compound	symmetry	case	method	result
Mg3Te2Se	Cc	-	r2SCAN+rVV10	ΔHf -1.16 eV atom⁻¹
Sr9Sb2Te6	P-4m2	neutral Te monovacancy (V_Te)	r2SCAN+rVV10	vacancy-induced change in total magnetic moment 0.00 Bohr magnetons